PdNiGeSi (P21/m) by AM05 → DOS near EF (about ±0.2 eV) 0.362 states/eV per atom
TiPtSe2Te2 (P3m1), nanosheet, 1-layer-thick film by r2SCAN+SOC → DOS near EF (about ±0.2 eV) 0.342 states/eV per atom
BaTl2 (11-20) surface (P63/mmc), thickness t = 5.2 Å by GGA-PBEsol → DOS near EF (about ±0.2 eV) 1.220 states/eV per atom
LaAu2 (10-11) surface (P6/mmm), thickness t = 5.4 Å by GGA-PBEsol → DOS near EF (about ±0.2 eV) 0.631 states/eV per atom
gold (Au), (111) slab, around 12 Å in thickness by GGA-PBEsol → DOS near EF (about ±0.2 eV) 0.301 states/eV per atom
TiRh (11-20) surface (P-6m2), thickness t = 10.0 Å by WC → DOS near EF (about ±0.2 eV) 1.287 states/eV per atom
palladium (Pd), (110)-oriented surface, thickness t = 9.6 Å by LDA → DOS near EF (about ±0.2 eV) 2.294 states/eV per atom
HfPtGe2 (010) surface (Pmn21), thickness t = 11.7 Å by LDA → DOS near EF (about ±0.2 eV) 0.558 states/eV per atom